BaGe(IO3)6 (R3) by DFT-r2SCAN => nearest-neighbour I–O distance 1.80 angstrom, nearest-neighbour Ge–O distance 1.88 angstrom, nearest-neighbour Ba–O distance 2.80 angstrom
Sc2Ir2Zn (C2/c) by DFT-r2SCAN => smallest iridium–iridium separation d_min 2.51 angstrom, nearest-neighbour Ir–Zn distance 2.54 angstrom, nearest-neighbour Sc–Ir distance 2.70 angstrom
Sr6Bi2ON (Fm-3m) by r2SCAN+rVV10 => nearest-neighbour Sr–N distance 2.56 angstrom, nearest-neighbour Sr–O distance 2.60 angstrom, nearest-neighbour Sr–Bi distance 3.65 angstrom
Ca6Rh2In (Immm) by DFT-r2SCAN => smallest rhodium–rhodium separation d_min 2.72 angstrom, nearest-neighbour Ca–Rh distance 2.87 angstrom, nearest-neighbour Rh–In distance 2.94 angstrom, nearest-neighbour Ca–In distance 3.27 angstrom
CaSc4S6 (Cmcm) by DFT-r2SCAN => nearest-neighbour Sc–S distance 2.52 angstrom, nearest-neighbour Ca–S distance 2.76 angstrom
Sr2Pt3CuGe4 (P-4m2) by DFT-r2SCAN => nearest-neighbour Cu–Ge distance 2.53 angstrom, nearest-neighbour Pt–Ge distance 2.53 angstrom, nearest-neighbour Sr–Pt distance 3.33 angstrom
Sc2Zr3Sn4 (P2_1/c) by DFT-r2SCAN => nearest-neighbour Zr–Sn distance 2.86 angstrom, nearest-neighbour Sc–Sn distance 2.96 angstrom
LaYRhIr (F-43m) by DFT-r2SCAN => nearest-neighbour La–Rh distance 3.03 angstrom, nearest-neighbour Y–Ir distance 3.03 angstrom, nearest-neighbour Y–Rh distance 3.03 angstrom
AuGa4S7 (Pmn21) by r2SCAN+rVV10 => nearest-neighbour Ga–S distance 2.21 angstrom, nearest-neighbour Au–S distance 2.34 angstrom
Hf4ZnC2As (P-6m2) by DFT-r2SCAN => nearest-neighbour Hf–C distance 2.30 angstrom, nearest-neighbour Hf–As distance 2.72 angstrom, nearest-neighbour Hf–Zn distance 2.94 angstrom
Li6NiCo(CO3)2(PO4)2 (Pm) by r2SCAN+U => nearest-neighbour C–O distance 1.28 angstrom, nearest-neighbour P–O distance 1.52 angstrom, nearest-neighbour Li–O distance 1.88 angstrom, nearest-neighbour Ni–O distance 2.00 angstrom, nearest-neighbour Co–O distance 2.01 angstrom
Zn3MnF8 (Cm) by r2SCAN+U => nearest-neighbour Zn–F distance 1.90 angstrom, nearest-neighbour Mn–F distance 1.97 angstrom
SmPtAs (P6_3/mmc) by DFT-r2SCAN => nearest-neighbour Pt–As distance 2.49 angstrom, nearest-neighbour Sm–Pt distance 3.10 angstrom, nearest-neighbour Sm–As distance 3.11 angstrom
Li4MnHfO6 (C2) by r2SCAN+U => nearest-neighbour Mn–O distance 1.91 angstrom, nearest-neighbour Li–O distance 1.98 angstrom, nearest-neighbour Hf–O distance 2.07 angstrom
C14H11NO4S (P-1) by r2SCAN+rVV10 => nearest-neighbour C–H distance 1.08 angstrom, nearest-neighbour C–N distance 1.29 angstrom, nearest-neighbour C–O distance 1.32 angstrom, smallest carbon–carbon separation d_min 1.38 angstrom, nearest-neighbour O–S distance 1.44 angstrom
Hf2Zn3Al (P63/mmc) by DFT-r2SCAN => smallest zinc–zinc separation d_min 2.50 angstrom, nearest-neighbour Zn–Al distance 2.61 angstrom, nearest-neighbour Hf–Zn distance 3.00 angstrom